Simulation summary

Crystal, Case, Theory, Remark, Result
association complex formed by YCl₃ and AlH(CH₃)₂ in the gas phase before they exchange ligands to yield YHCl₂ and Al(CH₃)₂Cl, multiplicity = 1, ωB97M-V//ωB97X-D3(BJ), not checked against measurements, enthalpy at 298 K relative to the separated reactants -134.8 kJ/mol
Mo atom dissolved interstitially in amorphous Y₂O₃, "defect charge 0, ensemble average over cells", HSE06 on r2SCAN geometries, "not checked against measurements; a learned potential made the glass; charge or spin leaves the guest in some cells; a saddle is unconfirmed; may be too low, as a lower state was found; a lower path may be missing", barrier to migrate 10 Å from its lowest site 4.26 eV